- initially bare Ag(111), after adsorbing 27.8 F per nm², reaction HF(g) → F(surface) + 1/2 H2(g), 0.86 nm² cell: rev-vdW-DF2//r²SCAN+rVV10 (remark: r2SCAN+rVV10 missed its lab check; a rebuilt layer, which a real surface needn't reach) mean reaction energy between zero coverage and this coverage 0.54 eV
- rearranged, initially bare m-ZrO2(001) slab with O replaced at an areal density of 8.4 nm⁻² by 2 F per O, reaction O(surface) + F2(g) → 2 F(surface) + 1/2 O2(g), 1.07 nm² slab cell: r²SCAN+rVV10 (remark: not checked against measurements; a rebuilt layer, which a real surface needn't reach) mean reaction energy between zero coverage and this coverage -5.27 eV
- mixed H/Br-terminated Ge(100)-(2×1), made from the one-H-per-dimer-atom surface by replacing 4.7 H per nm² with Br, reaction H(surface) + HBr(g) → Br(surface) + H2(g), 1.28 nm² slab cell: rev-vdW-DF2//r²SCAN+rVV10 (remark: r2SCAN+rVV10 missed its lab check on metals) mean reaction energy between zero coverage and this coverage -0.85 eV, mean reaction energy between 3.1 nm⁻² and this coverage -0.78 eV
- pristine CoSi2(111) slab with Si-Co-Si trilayer termination after Br adsorption at 3.6 per nm², reaction HBr(g) → Br(surface) + 1/2 H2(g), 1.10 nm² slab cell: rev-vdW-DF2//r²SCAN+rVV10 (remark: not checked against measurements) mean reaction energy between zero coverage and this coverage -1.18 eV
- fluorinated anatase TiO2(101), with 5.2 terminal F and 5.2 bridging F per nm², after adsorbing 0.9 HF per nm², reaction HF(g) → HF(surface, split or whole), 1.16 nm² slab cell: RPBE//r²SCAN+rVV10 (remark: not checked against measurements) mean reaction energy between zero coverage and this coverage 0.08 eV
- GaN(0001) with 3 F per 4 outermost Ga atoms, after adsorbing 1.9 HF per nm², reaction HF(g) → HF(surface, split or whole), 1.05 nm² slab cell: rev-vdW-DF2//r²SCAN+rVV10 (remark: not checked against measurements; a rebuilt layer, which a real surface needn't reach; the polar slab has an unscreened field) mean reaction energy between zero coverage and this coverage -1.41 eV, mean reaction energy between 1.0 nm⁻² and this coverage -1.77 eV
- initially unpassivated molybdenum (211) surface with bromine adsorbed to an areal density of 1.0 atoms/nm², reaction HBr(g) → Br(surface) + 1/2 H2(g), 0.97 nm² slab cell: r²SCAN+rVV10 (remark: this method missed its lab check; r2SCAN+rVV10's magnetism here may be an artefact) mean reaction energy between zero coverage and this coverage -2.73 eV
- bare hexagonal La2O3(0001) after exchange of 7.5 O/nm², each for 2 F, reaction O(surface) + 2 HF(g) → 2 F(surface) + H2O(g), 1.20 nm² slab cell: r²SCAN+rVV10 (remark: not checked against measurements; a rebuilt layer, which a real surface needn't reach) mean reaction energy between zero coverage and this coverage -3.46 eV, mean reaction energy between 5.8 nm⁻² and this coverage -3.68 eV
- initially unpassivated gold (111) surface with chlorine adsorbed to an areal density of 20.6 atoms/nm², reaction HCl(g) → Cl(surface) + 1/2 H2(g), 0.87 nm² slab cell: rev-vdW-DF2//r²SCAN+rVV10 (remark: r2SCAN+rVV10 missed its lab check; a lower structure may exist; a rebuilt layer, which a real surface needn't reach) mean reaction energy between zero coverage and this coverage 0.24 eV
- initially unpassivated ruthenium (10-10) surface with fluorine adsorbed to an areal density of 13.1 atoms/nm², reaction HF(g) → F(surface) + 1/2 H2(g), 0.92 nm² slab cell: rev-vdW-DF2//r²SCAN+rVV10 (remark: r2SCAN+rVV10 missed its lab check; r2SCAN+rVV10's magnetism here may be an artefact) mean reaction energy between zero coverage and this coverage -0.28 eV
- initially bare α-Al2O3(1-102), after replacing 12.3 O per nm² by S, reaction O(surface) + H2S(g) → S(surface) + H2O(g), 1.22 nm² slab cell: r²SCAN+rVV10 (remark: not checked against measurements; a rebuilt layer, which a real surface needn't reach) mean reaction energy between zero coverage and this coverage 0.84 eV, mean reaction energy between 8.2 nm⁻² and this coverage 0.94 eV
- AlN(0001) with 75% of the surface Al atoms terminated by NH2 and 25% by NH3, after adsorption of 6.0 HCl/nm², reaction HCl(g) → HCl(surface, split or whole), 1.00 nm² slab cell: r²SCAN+rVV10 (remark: not checked against measurements; the polar slab has an unscreened field) mean reaction energy between zero coverage and this coverage -1.42 eV, mean reaction energy between 4.0 nm⁻² and this coverage -1.53 eV
- 4H-SiC(0001) with one H per top Si atom, after an uptake of 4.1 HF nm⁻², reaction HF(g) → HF(surface, split or whole), 0.98 nm² slab cell: rev-vdW-DF2//r²SCAN+rVV10 (remark: r2SCAN+rVV10 missed its lab check on metals; a rebuilt layer, which a real surface needn't reach; on the hexagonally stacked one of this polytype's two terraces) mean reaction energy between 3.1 nm⁻² and this coverage -1.10 eV
- Cl-exchanged β-Si3N4(10-10) (initially 4.5 NH2 and 4.5 NH per nm², 4.5 NH2 per nm² replaced by Cl), reaction NH2(surface) + HCl(g) → Cl(surface) + NH3(g), 1.32 nm² slab cell: r²SCAN+rVV10 (remark: not checked against measurements) mean reaction energy between zero coverage and this coverage -0.19 eV, mean reaction energy between 3.0 nm⁻² and this coverage -0.10 eV
- diamond(111), with one H on each top C atom, after adsorbing 9.1 O per nm², reaction O(g) → O(surface), 0.88 nm² slab cell: HSE06//r²SCAN+rVV10 (remark: r2SCAN+rVV10 missed its lab check on metals) mean reaction energy between zero coverage and this coverage -4.43 eV
- initially bare Co(0001), after adsorbing 6.3 H per nm², reaction H(g) → H(surface), 0.63 nm² cell: rev-vdW-DF2//r²SCAN+rVV10 (remark: r2SCAN+rVV10 missed its lab check) mean reaction energy between zero coverage and this coverage -2.97 eV